Computed values

Formula, System, Theory, Remark, Result
"bare Ge(100), with buckled dimers (p(2×2))", "surface Ge atom (bonded to H and 3 Ge; 0.4 Å below the adsorbate-free surface's top heavy atom) beside reacted trisilylamine (split into H8NSi3 (on Ge) and H (on Ge)), coverage 0.78 per nm²", HSE06 ΔSCF on r2SCAN+rVV10 geometries, "its lab check passed, but had no case like this; a 3p hole stands in for the 3d one; other products may be lower", "Ge 3d5/2 binding energy (referenced to the vacuum level of the adsorbate-free surface, calibrated to one measured line) 33.89 eV; binding energy offset of the germanium 3d5/2 photoemission peak from the substrate's own peak 0.07 eV"
"(OH + H)/Si0.5Ge0.5(100) (Si–OH and Ge–H on each dimer, alternate sides of the row)", "surface Ge atom (bonded to 2 Si and Ge, and to O of the adsorbate; 3.0 Å below the adsorbate-free surface's top heavy atom) beside reacted MoO2Cl2 (split into Cl2MoO (on Ge and H) and O (on Ge and Si)), coverage 0.82 per nm²", r2SCAN ΔSCF on r2SCAN+rVV10 geometries, "its lab check passed, but had no case like this; one random arrangement of the alloy; a 3p hole stands in for the 3d one; other products may be lower", "Ge 3d5/2 binding energy (referenced to the vacuum level of the adsorbate-free surface, calibrated to one measured line) 34.07 eV; binding energy offset of the germanium 3d5/2 photoemission peak from the substrate's own peak 0.76 eV; ΔBE_initial(Ge 3d5/2) vs. substrate peak 0.63 eV; relaxation contribution to the Ge 3d5/2 chemical shift with respect to the substrate peak 0.13 eV"